Computed values

[DFT (r2SCAN)] Cs2Na2IrO4(11-1) surface [C2/m, no. 12]: specific surface energy = 0.3 J/m2